AlSb/Hg0.1875Zn0.8125Te heterojunction, coherently strained to (110)-oriented AlSb
functional: HSE06 + spin-orbit coupling
hole barrier from the first layer into the second: 0.211 eV
calculated first layer's gap: 1.54 eV
calculated second layer's gap: 1.44 eV

β-Al0.75In0.5Ga0.75O3/β-Ga2O3 heterojunction, coherently strained to (001)-oriented β-Al0.75In0.5Ga0.75O3
functional: a dielectric-dependent hybrid + spin-orbit coupling
remark: this method failed a lab check: barrier for holes
hole barrier from the first layer into the second: 0.00516 eV

β-Al0.5In0.25Ga1.25O3/β-Al0.5In0.5GaO3 heterojunction, coherently strained to (010)-oriented β-In0.25Ga1.75O3
functional: a dielectric-dependent hybrid + spin-orbit coupling
remark: this method failed a lab check: barrier for holes
hole barrier from the first layer into the second: -0.105 eV

β-Al1.25In0.25Ga0.5O3/β-AlIn0.25Ga0.75O3 on β-Al0.75Ga1.25O3(001)
functional: a dielectric-dependent hybrid + spin-orbit coupling
remark: this method failed a lab check: barrier for holes
hole barrier from the first layer into the second: -0.0770 eV

β-AlGaO3/β-Al0.5In0.25Ga1.25O3 heterojunction, coherently strained to (010)-oriented β-Ga2O3
functional: a dielectric-dependent hybrid + spin-orbit coupling
remark: this method failed a lab check: barrier for holes
hole barrier from the first layer into the second: -0.0900 eV

KNbO3/LaAl0.5Y0.5O3 heterojunction, coherently strained to (001)-oriented SrTiO3
functional: a dielectric-dependent hybrid + spin-orbit coupling
hole barrier from the first layer into the second: 0.0725 eV
calculated first layer's gap: 2.98 eV
calculated second layer's gap: 6.82 eV

Al0.9375Ga0.0625N/Al0.375Ga0.625N heterojunction, coherently strained to (0001)-oriented AlN
functional: HSE06 + spin-orbit coupling
remark: this method failed a lab check: barrier for holes
hole barrier from the first layer into the second: -0.505 eV

SrSnO3/LaAl0.25Sc0.75O3 heterojunction, coherently strained to (001)-oriented LaAl0.25Sc0.75O3
functional: a dielectric-dependent hybrid + spin-orbit coupling
hole barrier from the first layer into the second: -0.718 eV
calculated first layer's gap: 4.54 eV
calculated second layer's gap: 6.28 eV

Cd0.3125Mg0.6875S/In0.0625Al0.75Ga0.1875As0.8125P0.1875 heterojunction, coherently strained to (110)-oriented Ge
functional: HSE06 + spin-orbit coupling
hole barrier from the first layer into the second: -1.79 eV
calculated first layer's gap: 3.52 eV
calculated second layer's gap: 1.97 eV

CaHfO3/CaSnO3 on KNbO3(001)
functional: a dielectric-dependent hybrid + spin-orbit coupling
hole barrier from the first layer into the second: 0.341 eV
calculated first layer's gap: 6.68 eV
calculated second layer's gap: 4.79 eV

SrHfO3/LaLuO3 heterojunction, coherently strained to (001)-oriented LaLuO3
functional: a dielectric-dependent hybrid + spin-orbit coupling
hole barrier from the first layer into the second: -0.735 eV
calculated first layer's gap: 6.26 eV
calculated second layer's gap: 6.56 eV

In0.1875Al0.8125P/MgS0.8125Se0.1875 heterojunction, coherently strained to (110)-oriented GaAs
functional: HSE06 + spin-orbit coupling
hole barrier from the first layer into the second: 1.59 eV
calculated first layer's gap: 2.14 eV
calculated second layer's gap: 4.12 eV

BaTiO3/LaScO3 heterojunction, coherently strained to (001)-oriented KNbO3
functional: a dielectric-dependent hybrid + spin-orbit coupling
hole barrier from the first layer into the second: 0.209 eV
calculated first layer's gap: 3.19 eV
calculated second layer's gap: 6.20 eV

ZnSe/Ge heterojunction, coherently strained to (110)-oriented MgS
functional: HSE06 + spin-orbit coupling
hole barrier from the first layer into the second: -1.56 eV
calculated first layer's gap: 2.32 eV
calculated second layer's gap: 0.713 eV
lab value: the interface of Ge with ZnSe: valence band offset = 1.52 eV (Ge's edge is the higher, (110) face, crystalline Ge on ZnSe(110), photoemission)

β-Al0.25In0.25Ga1.5O3/β-AlIn0.25Ga0.75O3 on β-Ga2O3(−201)
functional: a dielectric-dependent hybrid + spin-orbit coupling
remark: this method failed a lab check: barrier for holes
hole barrier from the first layer into the second: 0.193 eV

ZnO/Mg0.3125Zn0.6875O on GaN(10−10)
functional: HSE06 + spin-orbit coupling
remark: this method failed a lab check: barrier for holes
hole barrier from the first layer into the second: 0.265 eV